Li2Pd3B (space group P4332) by r2SCAN meta-GGA => bare plasma frequency ω$_{pl}$ 2.80 eV, v$_{F}$,rms 3.24 ×10⁵ m/s, ρ$_{0}$ × λ 23.0 ×10⁻¹⁶ Ω m²
cubic DyCu2In (space group No. 225) by r2SCAN meta-GGA => bare plasma frequency ω$_{pl}$ 5.09 eV, v$_{F}$,rms 7.34 ×10⁵ m/s, ρ$_{0}$ × λ 14.6 ×10⁻¹⁶ Ω m²
zirconium zinc telluride Zr$_{6}$ZnTe$_{2}$ (space group P$\bar{6}$2m, #189) by r2SCAN meta-GGA => bare plasma frequency ω$_{pl}$ 2.04 eV, v$_{F}$,rms 2.93 ×10⁵ m/s, ρ$_{0}$ × λ 37.1 ×10⁻¹⁶ Ω m², lowest plasma frequency ω$_{p}$ 1.82 eV, ω$_{p}$,max 2.42 eV, resistivity scaling figure of merit ρλ for the best axis 31.9 ×10⁻¹⁶ Ω m²
zirconium platinum germanide Zr$_{2}$PtGe (space group P2$_{1}$/m, #11) by r2SCAN meta-GGA => bare plasma frequency ω$_{pl}$ 3.62 eV, v$_{F}$,rms 3.86 ×10⁵ m/s, ρ$_{0}$ × λ 15.5 ×10⁻¹⁶ Ω m², lowest plasma frequency ω$_{p}$ 2.88 eV, ω$_{p}$,max 4.11 eV, resistivity scaling figure of merit ρλ for the best axis 12.2 ×10⁻¹⁶ Ω m²